Calculated properties

r2SCAN+rVV10 predicts that Pd2NiPtSi2 (P21/m) (2 + 2 superlattice) has a formation energy of -0.66 eV/atom.
LDA predicts that SnTi2P (P63/mmc, No. 194) (remark: doubtful: it includes the strain energy of another functional's geometry) has a formation energy of -0.88 eV/atom.
PBEsol gives AlNbZr (P4/nmm, No. 129) a formation energy of -0.28 eV/atom.
MACE-MPA-0 (machine-learned potential) gives SrPbH2O2ClBr (P3m1) (1 + 1 superlattice) a formation energy of -1.74 eV/atom.
PET-OMat-S (machine-learned potential) predicts that Al3Ru2 (I4/mmm, No. 139) has a formation energy of -0.68 eV/atom.
HSE06 gives ordered Sn0.5Ge0.5SiC (I-4m2, No. 119) ((1,1) superlattice) (remark: doubtful: it includes the strain energy of another functional's geometry) a formation energy of 0.49 eV/atom.
rSCAN predicts that PdCuHf2 (P4mm, No. 99) ((1,1) superlattice) has a formation energy of -0.44 eV/atom.
LDA predicts that Pd3Nb (Pmmn, No. 59) (remark: doubtful: it includes the strain energy of another functional's geometry) has a formation energy of -0.46 eV/atom.
SCAN+rVV10 predicts that PtRuV2 (Pmmm, No. 47) ((3,3) superlattice) (remark: doubtful: it includes the strain energy of another functional's geometry) has a formation energy of -0.49 eV/atom.
MS2 predicts that CoFeZr4 (I422, No. 97) (remark: doubtful: it includes the strain energy of another functional's geometry) has a formation energy of -0.19 eV/atom.
MS-B86bl gives AgCuRb4P2 (C2/m, No. 12) ((1,1) superlattice) (remark: doubtful: it includes the strain energy of another functional's geometry) a formation energy of -0.27 eV/atom.
RPA@r2SCAN gives ordered CuIn0.5Ga0.5O2 (R-3m, No. 166) ((1,1) superlattice) a formation energy of -1.43 eV/atom.
MACE-MPA-0+D3(BJ) (machine-learned potential) predicts that Mg2SnGeO6 (Amm2) (2 + 2 superlattice) has a formation energy of -2.22 eV/atom.
mBEEF predicts that Pt2Mo-type Ni2Mo has a formation energy of -0.05 eV/atom.
r²SCAN gives AlNiRu2 (Fm-3m, No. 225) (remark: doubtful: it includes the strain energy of another functional's geometry) a formation energy of -0.19 eV/atom.
MS-B86bl predicts that VCrSnC (P-3m1) (remark: doubtful: it includes the strain energy of another functional's geometry) has a formation energy of -0.14 eV/atom.
r²SCAN predicts that Pd2AlCd (Fm-3m, No. 225) has a formation energy of -0.62 eV/atom.
rev-vdW-DF2 gives Zr4TeSSe6 (Pm) a formation energy of -1.34 eV/atom.
LDA predicts that RuNiSrGe2 (I-4m2, No. 119) (remark: doubtful: it includes the strain energy of another functional's geometry) has a formation energy of -0.52 eV/atom.
MACE-MPA-0 (machine-learned potential) predicts that NiTaP (Pnma, No. 62) has a formation energy of -0.76 eV/atom.
PET-OMat-S (machine-learned potential) gives GaMn2Zr2GeC2 (P3m1, No. 156) ((2,2) superlattice) a formation energy of -0.40 eV/atom.
RPA@r2SCAN predicts that WVC2 (Imm2, No. 44) has a formation energy of -0.15 eV/atom.
MS2 predicts that AuZnNi8Sc2 (P-4m2, No. 115) ((1,1) superlattice) (remark: doubtful: it includes the strain energy of another functional's geometry) has a formation energy of -0.38 eV/atom.
r2SCAN-L gives AlSnGaNi2 (P2/c, No. 13) ((2,2) superlattice) (remark: doubtful: it includes the strain energy of another functional's geometry) a formation energy of -0.33 eV/atom.